DFT results

| crystal | symmetry | theory | result | measured |
|---|---|---|---|---|
| tetragonal Br10Ca5F10GaRb9 | I4, tetragonal | r²SCAN+rVV10 | volumetric mass density 3.83 g/cm³; energy relative to competing phases 106 meV per atom; cohesive energy 4.09 eV atom⁻¹ | - |
| triclinic C10Ta9 | P-1, triclinic | DFT (r2SCAN) | volumetric mass density 13.22 g/cm³; cohesive energy 8.27 eV atom⁻¹; total density of states (TDOS) at E_F 0.177 per eV per atom | - |
| cubic CdCu4Tb | F-43m, cubic | DFT (r2SCAN) | volumetric mass density 9.54 g/cm³; energy relative to competing phases -50 meV per atom; total density of states (TDOS) at E_F 0.43 per eV per atom | - |
| tetragonal S8SiTh3 | I-42m, tetragonal | r²SCAN+rVV10 | volumetric mass density 5.68 g/cm³; energy relative to competing phases 107 meV per atom; cohesive energy 5.87 eV atom⁻¹ | - |
| monoclinic Co2O4Tl | P2_1/m, monoclinic | DFT (r2SCAN) | volumetric mass density 7.32 g/cm³; cohesive energy 4.44 eV atom⁻¹; total density of states (TDOS) at E_F 0.298 per eV per atom | - |
| tetragonal Mg2P4SiSn | I-4, tetragonal | DFT (r2SCAN) | volumetric mass density 2.90 g/cm³; energy relative to competing phases 4 meV per atom; cohesive energy 3.58 eV atom⁻¹ | - |
| triclinic O12Ru2Sr4TaW | P-1, triclinic | DFT (r2SCAN) | volumetric mass density 7.37 g/cm³; cohesive energy 6.11 eV atom⁻¹; total density of states (TDOS) at E_F 0.259 per eV per atom | - |
| monoclinic Bi3CsO5 | P2_1/c, monoclinic | DFT (r2SCAN) | volumetric mass density 7.51 g/cm³; cohesive energy 3.78 eV atom⁻¹ | - |
| tetragonal Mg34SiTe36 | P-4m2, tetragonal | r²SCAN+rVV10 | volumetric mass density 3.82 g/cm³; energy relative to competing phases 29 meV per atom; cohesive energy 3.17 eV atom⁻¹ | - |
| monoclinic C5Hf6 | C2/m, monoclinic | DFT (r2SCAN) | volumetric mass density 12.51 g/cm³; energy relative to competing phases -14 meV per atom; cohesive energy 7.97 eV atom⁻¹; total density of states (TDOS) at E_F 0.21 per eV per atom | - |
| tetragonal O8SiZr3 | I-42m, tetragonal | DFT (r2SCAN) | volumetric mass density 5.53 g/cm³; energy relative to competing phases 47 meV per atom; cohesive energy 7.24 eV atom⁻¹ | - |
| trigonal BClS | P3m1, trigonal | optB86b-vdW | volumetric mass density 2.59 g/cm³; energy relative to competing phases 28 meV per atom | - |
| monoclinic AlPt8 | C2/m, monoclinic | DFT (r2SCAN) | volumetric mass density 19.46 g/cm³; energy relative to competing phases 9 meV per atom; cohesive energy 5.76 eV atom⁻¹; total density of states (TDOS) at E_F 1.06 per eV per atom | - |
| rhombohedral B6BaCo6Fe6 | R-3m, rhombohedral | DFT (r2SCAN) | volumetric mass density 7.33 g/cm³; cohesive energy 5.16 eV atom⁻¹; total density of states (TDOS) at E_F 0.565 per eV per atom | - |
| CaSnSiO5 | C2/c | DFT (r2SCAN) | volumetric mass density 4.52 g/cm³; energy relative to competing phases -3 meV per atom; cohesive energy 5.78 eV atom⁻¹ | density = 4.3 g/cm³ (malayaite) |
| rhombohedral Be2N4Ti3 | R-3m, rhombohedral | DFT (r2SCAN) | volumetric mass density 4.74 g/cm³; energy relative to competing phases 105 meV per atom; cohesive energy 6.06 eV atom⁻¹; total density of states (TDOS) at E_F 0.36 per eV per atom | - |
| tetragonal ordered In0.5Al0.5Se | I4/mcm, tetragonal | r²SCAN+rVV10 | volumetric mass density 4.91 g/cm³; energy relative to competing phases 50 meV per atom; cohesive energy 3.73 eV atom⁻¹ | - |
| monoclinic Ca3GeS4Y2 | Cm, monoclinic | DFT (r2SCAN) | volumetric mass density 3.54 g/cm³; energy relative to competing phases 73 meV per atom; cohesive energy 5.11 eV atom⁻¹ | - |
| tetragonal BMn4Sb2 | I4/mcm, tetragonal | DFT (r2SCAN) | volumetric mass density 7.15 g/cm³; energy relative to competing phases 156 meV per atom; cohesive energy 3.57 eV atom⁻¹; total density of states (TDOS) at E_F 0.66 per eV per atom | - |
| cubic Al3Ta5Ti4W4 | Fm-3m, cubic | DFT-PBEsol | volumetric mass density 12.18 g/cm³; energy relative to competing phases 101 meV per atom; total density of states (TDOS) at E_F 0.76 per eV per atom | - |
| Li2Pd2In | P-3m1 | r²SCAN+rVV10 | volumetric mass density 6.28 g/cm³; energy relative to competing phases 154 meV per atom; cohesive energy 3.33 eV atom⁻¹; total density of states (TDOS) at E_F 0.36 per eV per atom | - |
| Nb2PSe2 | P63/mmc | DFT-PBEsol | volumetric mass density 6.68 g/cm³; total density of states (TDOS) at E_F 0.56 per eV per atom | - |
| triclinic AgAlB4Cd4F28 | P-1, triclinic | r²SCAN+rVV10 | volumetric mass density 4.27 g/cm³; energy relative to competing phases 33 meV per atom; cohesive energy 4.23 eV atom⁻¹ | - |
| orthorhombic Ca8Cu7F32Pb | Cmmm, orthorhombic | DFT-PBEsol | volumetric mass density 4.23 g/cm³; energy relative to competing phases 22 meV per atom | - |